Simulation summary

an N vacancy near the interface of SiO2 on Si3N4 (model 2), 0.0 Å into the amorphous Si3N4 from interface 1; TASK (remark: one site in one model; the same calculation in HSE06 missed its lab check); (0/-1) charge transition level above the a-Si$_3$N$_4$ VBM: 2.62 eV